Calculated properties

Q: What does r2SCAN molecular dynamics give for the recoil ejection of Cl from the surface of clean Si(100)-p(2×2) buckled-dimer surface after addition of 1.7 Cl atoms per nm² (5.063 eV Cl recoil perpendicular to and away from the surface, outermost site, 1 Cl–Si surface bond, cell area 1.18 nm², 0 K, one run)?
A: The out-of-plane kinetic energy of the chlorine atom at 10.15 fs is 4.12 eV, the out-of-plane kinetic energy of the chlorine atom at 22.47 fs is 2.78 eV, the out-of-plane kinetic energy of the chlorine atom at 37.7 fs is 1.71 eV, the out-of-plane kinetic energy of the chlorine atom at 57.33 fs is 0.98 eV and the out-of-plane kinetic energy of the chlorine atom at 80.94 fs is 0.66 eV.